{"formula": "BiLuO4", "sg": "P2_1/c", "xc": "DFT-r2SCAN", "electron band mass [m_0]": 0.37}
{"formula": "C4H6CuO5", "sg": "Pmn21", "xc": "r2SCAN+rVV10", "electron band mass [m_0]": 7.70}
{"formula": "Zn2CdAsI3", "sg": "Pm", "xc": "r2SCAN+rVV10", "electron band mass [m_0]": 0.17}
{"formula": "CmSi3N5", "sg": "P2_12_12_1", "xc": "DFT-r2SCAN", "electron band mass [m_0]": 45.00}